a-HfO<sub>2</sub> (6.7 OH/nm²), surface O atom (bonded to 2 Hf, and to Ta of the adsorbate; 1.2 Å below the adsorbate-free surface's top heavy atom) beside the adsorbed product of the step O-H* + Ta(NMe2)5 → O-Ta(NMe2)4* + HNMe2, surface coverage 0.84 nm⁻² / PBEsol ΔSCF on r2SCAN+rVV10 geometries (remark: its lab check passed, but had no case like this; one small patch, and a learned potential made the glass; the product may have lower forms) / E<sub>B</sub>(O 1s) (adsorbate-free surface E<sub>vac</sub> = 0, calibrated to one experimental line) 534.78 eV / ΔBE(O 1s) vs. the substrate peak 0.27 eV
a-SiO<sub>2</sub> (4.1 OH/nm²), surface O atom (bonded to H and Si, and to Ru of the adsorbate; donating an H bond to O; 1.6 Å below the adsorbate-free surface's top heavy atom) beside the adsorbed product of the step O-H* + O-Ru(EtCp)* → (O)2Ru* + EtCpH (earlier: Ru(EtCp)(dmpd) binds at O-H and loses dmpd as Hdmpd; dmpd = 2,4-dimethylpentadienyl), surface coverage 0.69 nm⁻² / HSE06 ΔSCF on r2SCAN+rVV10 geometries (remark: its lab check passed, but had no case like this; one small patch, and a learned potential made the glass; the surface is metastable, as it has a lower form; the product may have lower forms) / E<sub>B</sub>(O 1s) (adsorbate-free surface E<sub>vac</sub> = 0, calibrated to one experimental line) 538.39 eV / ΔBE(O 1s) vs. the substrate peak 0.22 eV
clean wurtzite ZnO(10-10), surface O atom (bonded to 3 Zn, and to Si of the adsorbate; 0.2 Å above the adsorbate-free surface's top heavy atom) beside the adsorbed product of the step SiH2(NEt2)2 → SiH2(NEt2)* + NEt2*, surface coverage 0.75 nm⁻² / PBEsol ΔSCF on r2SCAN+rVV10 geometries (remark: its lab check passed, but had no case like this; the product may have lower forms) / E<sub>B</sub>(O 1s) (adsorbate-free surface E<sub>vac</sub> = 0, calibrated to one experimental line) 536.85 eV / ΔBE(O 1s) vs. the substrate peak 1.24 eV
hydroxylated m-ZrO<sub>2</sub>(-111) termination (per nm²: 2.3 terminal OH, 2.3 μ-OH, 2.3 H<sub>2</sub>O), surface O atom (bonded to H and Zr, and to In of the adsorbate; accepting an H bond from O; 0.3 Å below the adsorbate-free surface's top heavy atom) beside the adsorbed product of the step O-H* + InMe3 → O-InMe2* + CH4, surface coverage 0.75 nm⁻² / PBEsol ΔSCF on r2SCAN+rVV10 geometries (remark: its lab check passed, but had no case like this; the product may have lower forms) / E<sub>B</sub>(O 1s) (adsorbate-free surface E<sub>vac</sub> = 0, calibrated to one experimental line) 536.30 eV / ΔBE(O 1s) vs. the substrate peak 1.65 eV
clean GaN(10-10), O atom (bonded to C and Al, and to Ga of the surface) of intact adsorbed AlMe2(OiPr), surface coverage 1.01 nm⁻² / HSE06 ΔSCF on r2SCAN+rVV10 geometries (remark: its lab check passed, but had no case like this; at best metastable, as a reacted form is lower) / E<sub>B</sub>(O 1s) (adsorbate-free surface E<sub>vac</sub> = 0, calibrated to one experimental line) 536.67 eV
bare Cu(100), O atom (bonded to H and C) of intact adsorbed HCOOH, coverage 0.99 per nm² / RPBE ΔSCF on r2SCAN+rVV10 geometries / O 1s core-level binding energy (CLBE, Fermi-level reference, aligned to one measured peak) 533.65 eV
bare α-Al2O3(0001), surface O atom (bonded to 3 Al, and to Ti of the adsorbate; level with the adsorbate-free surface's top heavy atom; O-Al 1.83 to 2.09 Å, O-adsorbate Ti 1.98 Å; one of 2 alike) beside intact adsorbed TiI4, coverage 0.73 per nm² / HSE06 ΔSCF on r2SCAN+rVV10 geometries (remark: its lab check passed, but had no case like this; partly dissociated, with a bond stretched by over 18%; at best metastable, as a reacted form is lower) / E<sub>B</sub>(O 1s) (adsorbate-free surface E<sub>vac</sub> = 0, calibrated to one experimental line) 536.17 eV / ΔBE(O 1s) vs. the substrate peak 0.93 eV
bare Mo(110) surface, O atom (bonded to C and Ti, and to Mo of the surface; one of 2 alike) of intact adsorbed Ti(OiPr)4, surface coverage 0.65 nm⁻² / r2SCAN ΔSCF on r2SCAN+rVV10 geometries (remark: its lab check passed, but had no case like this) / O 1s core-level binding energy (CLBE, Fermi-level reference, aligned to one measured peak) 531.68 eV
Ir(111) slab with a p(2×2) array of O adatoms in threefold fcc positions (¼ monolayer), O atom (bonded to Mo, and to Ir of the surface) of intact adsorbed MoOCl4, surface coverage 0.98 nm⁻² / r2SCAN ΔSCF on r2SCAN+rVV10 geometries (remark: its lab check passed, but had no case like this; at best metastable, as a reacted form is lower) / O 1s core-level binding energy (CLBE, Fermi-level reference, aligned to one measured peak) 530.27 eV
clean anatase TiO<sub>2</sub>(101) surface, O atom (bonded to C and Al, and to Ti of the surface) of intact adsorbed AlMe2(OiPr), surface coverage 0.86 nm⁻² / HSE06 ΔSCF on r2SCAN+rVV10 geometries (remark: its lab check passed, but had no case like this) / E<sub>B</sub>(O 1s) (adsorbate-free surface E<sub>vac</sub> = 0, calibrated to one experimental line) 536.80 eV / ΔBE(O 1s) vs. the substrate peak 1.16 eV
OH-terminated β-Ga<sub>2</sub>O<sub>3</sub>(010) with 5.8 terminal and 5.8 bridging hydroxyls per nm², surface O atom (bonded to Ga, and to W of the adsorbate; 0.3 Å below the adsorbate-free surface's top heavy atom) beside the adsorbed product of the step O-H* + WF6 → O-WF5* + HF, surface coverage 0.73 nm⁻² / HSE06 ΔSCF on r2SCAN+rVV10 geometries (remark: its lab check passed, but had no case like this; the product may have lower forms) / E<sub>B</sub>(O 1s) (adsorbate-free surface E<sub>vac</sub> = 0, calibrated to one experimental line) 537.07 eV / ΔBE(O 1s) vs. the substrate peak 1.31 eV
Ru(0001), with a quarter layer of O in hcp hollows (2×2), O atom (in C13H17HfO; bonded to C and Hf) of reacted Hf(MeCp)2Me(OMe) (split into C13H17HfO (on O) and CH3 (on Ru)), coverage 0.57 per nm² / RPBE ΔSCF on r2SCAN+rVV10 geometries (remark: its lab check passed, but had no case like this; other products may be lower) / O 1s core-level binding energy (CLBE, Fermi-level reference, aligned to one measured peak) 530.94 eV
a-Ta<sub>2</sub>O<sub>5</sub> (4.7 OH/nm²), surface O atom (bonded to 2 Ta, and to Al of the adsorbate; 2.5 Å below the adsorbate-free surface's top heavy atom) beside the adsorbed product of the step O-H* + O-AlEt2* → (O)2AlEt* + C2H6 (earlier: AlEt3 monomer binds at O-H and loses Et as C2H6), surface coverage 0.79 nm⁻² / r2SCAN ΔSCF on r2SCAN+rVV10 geometries (remark: its lab check passed, but had no case like this; one small patch, and a learned potential made the glass; the surface is metastable, as it has a lower form; the product may have lower forms) / E<sub>B</sub>(O 1s) (adsorbate-free surface E<sub>vac</sub> = 0, calibrated to one experimental line) 536.02 eV / ΔBE(O 1s) vs. the substrate peak 0.79 eV / O 1s core-level shift excluding final-state screening, relative to the same line of the substrate 0.50 eV / O 1s final-state shift vs. the substrate line 0.29 eV
hydroxylated bixbyite In<sub>2</sub>O<sub>3</sub>(111) surface with 3.4 bridging OH groups per nm², O atom (in C2H3O2; bonded to C, and to In of the surface; one of 2 alike) of the adsorbed product of the step OH* + AcOH → OAc* + H2O, surface coverage 0.56 nm⁻² / HSE06 ΔSCF on r2SCAN+rVV10 geometries (remark: the product may have lower forms) / E<sub>B</sub>(O 1s) (adsorbate-free surface E<sub>vac</sub> = 0, calibrated to one experimental line) 536.10 eV / ΔBE(O 1s) vs. the substrate peak 2.27 eV
hydroxylated rutile SnO<sub>2</sub>(110) (OH_t 4.7 nm⁻², OH_br 4.7 nm⁻²), surface O atom (bonded to 3 Sn, and to Zn of the adsorbate; 2.1 Å below the adsorbate-free surface's top heavy atom) beside the adsorbed product of the step O-H* + O-ZnEt* → (O)2Zn* + C2H6 (earlier: ZnEt2 binds at O-H and loses Et as C2H6), surface coverage 0.78 nm⁻² / PBEsol ΔSCF on r2SCAN+rVV10 geometries (remark: its lab check passed, but had no case like this; the product may have lower forms) / E<sub>B</sub>(O 1s) (adsorbate-free surface E<sub>vac</sub> = 0, calibrated to one experimental line) 536.09 eV / ΔBE(O 1s) vs. the substrate peak 0.15 eV
hydroxylated hexagonal La2O3(0001), with 10.0 OH per nm², surface O atom (bonded to H and 2 La, and to Zr of the adsorbate; donating an H bond to O; 0.1 Å below the adsorbate-free surface's top heavy atom) beside the adsorbed product of the step O-H* + O-Zr(C5H5)(NMe2)2* → (O)2Zr(C5H5)(NMe2)* + HNMe2 (earlier: ZrCp(NMe2)3 binds at O-H and loses NMe2 as HNMe2), coverage 0.83 per nm² / PBEsol ΔSCF on r2SCAN+rVV10 geometries (remark: its lab check passed, but had no case like this; one of several forms of this termination; the surface is metastable, as it has a lower form; the product may have lower forms; a little less sure, as it converged slowly) / E<sub>B</sub>(O 1s) (adsorbate-free surface E<sub>vac</sub> = 0, calibrated to one experimental line) 534.64 eV